compound & space group & system & theory & lattice parameter c [angstrom] & theoretical density [g cm⁻³] & mean NN distance [angstrom] & shortest bond length from Li to its first coordination sphere [angstrom] & longest Li bond length in the first coordination shell [angstrom] & strain component in the direction normal to (10-10) [%] \\
\hline
Li9P2N & #166 & (10-10) biaxial strain, ε = -3% & PBEsol & 12.89 & 1.244 & 2.119 & 1.857 & 2.639 & 0.581 \\